| compound | symmetry | system | method | energy of formation [eV] |
|---|---|---|---|---|
| Cd<sub>6</sub>Mg<sub>2</sub>S<sub>3</sub>Se<sub>5</sub> | Cm | point defect V<sub>Cd</sub> (q = 0) (site 3 of 6), 32-atom cell, from the pure elements | r²SCAN | 4.21 |